orthorhombic Ca₃MgO₄ (Cmmm), F interstitial (Fᵢ); the study of a defect (r²SCAN, against HSE06's band edges); defect's formation energy in mid-gap, under the growth that favours it: 1.82 eV; interstitial's formation energy in mid-gap, from its element: -1.88 eV
monoclinic Cu₂CdGeTe₂Se₂ (C2), Co interstitial (Coᵢ); the study of a defect (r²SCAN+rVV10, against HSE06's band edges); defect's formation energy in mid-gap, under the growth that favours it: 2.35 eV; interstitial's formation energy in mid-gap, from its element: 1.75 eV
tetragonal HgCdSe₂ (P-4m2), H interstitial (Hᵢ); the study of a defect (r²SCAN+rVV10, against HSE06's band edges); defect's formation energy in mid-gap, under the growth that favours it: 0.90 eV
orthorhombic bismuth sulphide (Bi₂S₃) (Pnma), Fe interstitial (Feᵢ); the study of a defect (r²SCAN+rVV10, against HSE06's band edges); defect's formation energy in mid-gap, under the growth that favours it: -0.12 eV; interstitial's formation energy in mid-gap, from its element: -0.43 eV
AgZnInSe3 (Cm), interstitial Li; the study of a defect (r²SCAN+rVV10, against HSE06's band edges); defect's formation energy in mid-gap, under the growth that favours it: 0.76 eV; interstitial's formation energy in mid-gap, from its element: -1.35 eV
Si19Te8 (R3c), Ti on Si's site; the study of a defect (r²SCAN, against HSE06's band edges); defect's formation energy in mid-gap, under the growth that favours it: 2.05 eV
orthorhombic KBaNbS₄ (Pnma), H interstitial (Hᵢ); the study of a defect (r²SCAN+rVV10, against HSE06's band edges); defect's formation energy in mid-gap, under the growth that favours it: 1.35 eV
MgHg2Te3 (Cc), interstitial F; the study of a defect (r²SCAN+rVV10, against HSE06's band edges); defect's formation energy in mid-gap, under the growth that favours it: 1.22 eV; interstitial's formation energy in mid-gap, from its element: -3.60 eV
cubic cadmium pyrotantalate (Cd₂Ta₂O₇) (Fd-3m), Li interstitial (Liᵢ); the study of a defect (r²SCAN, against HSE06's band edges); defect's formation energy in mid-gap, under the growth that favours it: -0.47 eV; interstitial's formation energy in mid-gap, from its element: -2.69 eV
tetragonal Be₄Te₃Se (P-4m2), Sn incorporated on the Se sublattice (Sn_Se); the study of a defect (r²SCAN, against HSE06's band edges); defect's formation energy in mid-gap, under the growth that favours it: 2.21 eV
X2 phase yttrium oxyorthosilicate, N incorporated on the O sublattice (N_O); the study of a defect (r²SCAN, against HSE06's band edges); defect's formation energy in mid-gap, under the growth that favours it: 1.60 eV
rhombohedral GeAs₂Se₄ (R-3m), Cd incorporated on the As sublattice (Cd_As); the study of a defect (r²SCAN+rVV10, against HSE06's band edges); defect's formation energy in mid-gap, under the growth that favours it: -0.44 eV; defect's formation energy in mid-gap on its cheapest site, under the growth that favours it: -0.44 eV
monoclinic silver metaborate (AgBO₂) (Cc), Mg incorporated on the B sublattice (Mg_B); the study of a defect (r²SCAN, against HSE06's band edges); defect's formation energy in mid-gap, under the growth that favours it: 1.08 eV; defect's formation energy in mid-gap on its cheapest site, under the growth that favours it: 1.08 eV
monoclinic Cu₂HgSnSe₃S (Cm), Li interstitial (Liᵢ); the study of a defect (r²SCAN, against HSE06's band edges); defect's formation energy in mid-gap, under the growth that favours it: 0.45 eV; interstitial's formation energy in mid-gap, from its element: -1.52 eV
delafossite CuAlO2 (R-3m), interstitial H; the study of a defect (r²SCAN, against HSE06's band edges); defect's formation energy in mid-gap, under the growth that favours it: 1.84 eV
monoclinic Ba₂ErBiO₆ (C2/m), Mg incorporated on the Er sublattice (Mg_Er); the study of a defect (r²SCAN, against HSE06's band edges); defect's formation energy in mid-gap, under the growth that favours it: 0.13 eV